{"formula": "CdI2-type VBr₂", "case": "freestanding sheet, 1 layer", "xc": "r2SCAN+D3(BJ)+SOC", "remark": "not the ground state", "maximum local spin moment [Bohr magnetons]": 2.687, "maximum magnitude of the site-projected orbital moment [Bohr magnetons]": 0.008}
{"formula": "Pb2SeO4F2", "sg": "C2/c", "case": "(110) surface, 8.7 Å film", "xc": "r2SCAN+rVV10", "surface energy σ [J/m²]": 0.43}
{"formula": "CuCo₂Nb(110)", "sg": "#225", "case": "4.1 Å film", "xc": "HSE06", "WF [eV]": 4.31}
{"formula": "Sn2GeSi", "sg": "P63mc", "case": "neutral Ge-on-Si antisite, 32-atom cell", "xc": "MGGAC", "N(E) within ~0.4 eV of EF [states/eV per atom]": 0.119}